DFT results

hybrid DFT (HSE06) predicts that interstitial H near the interface of SiO2 on the polar faces of 4H-SiC (model 3) (4.9 Å into the 4H-SiC from interface 1, the Si face, (0001), of 4H-SiC against SiO2, bonded to 1 C + 1 Si at charge +1, bonded to 3 Si at charge -1) (remark: one site in one model; this method missed its lab check) has a (+1/-1) charge transition level above the VBM of 4H-SiC of 1.84 eV, a +1/-1 transition level below the CBM of 4H-SiC of 1.30 eV, a (+1/-1) charge transition level above the VBM of amorphous SiO2 of 4.29 eV and a (+1/-1) charge transition level below the CBM of amorphous SiO2 of 3.18 eV.